First-principles data

With DFT (PBEsol), we obtain for the (100) surface of Ba3GeO (space group Pnma) (7.5 Å film) an E_vac − E_CBM of 1.7 eV.

With TM, we obtain for the trigonal HgMgTe2 (11-20) surface (space group P3m1) (t_film = 6.9 Å) an E_vac − E_CBM of 3.5 eV.

With r2SCAN+D4, we obtain for a two-dimensional structure of monoclinic CuTeSeCl (space group P2_1/c) (2 ML) an E_vac − E_CBM of 4.4 eV.

With hybrid DFT (HSE06), we obtain for a sheet of BiSbSeTe2 (remark: doubtful) an E_vac − E_CBM of 4.4 eV.